{"compound": "tetragonal Ag2BaGeS4(100)/InSe(0001) (P63/mmc) interface", "method": "r2SCAN+rVV10 with HSE06 band edges", "valence offset (film less substrate) [eV]": 0.347, "conduction offset (film less substrate) [eV]": 0.852}